Computed values

Rb3AuI4 in Cmmm, #65
functional: r2SCAN
mean electronic relative permittivity: 2.863
long-wavelength refractive index (mean over directions): 1.692

GaAlBAs3 in Imm2, #44
functional: PBEsol
formation energy: -0.09 eV/atom

SrIn2P2 in R-3m, #166
functional: PBEsol
shear modulus (Hill average): 35.41 GPa
Young's modulus (Hill average): 87.83 GPa
elastic constant C11: 111.8 GPa
elastic constant C12: 26.30 GPa
elastic constant C13: 31.78 GPa

TiCoCuAl in Pmmm, #47
functional: PBEsol
formation energy: -0.34 eV/atom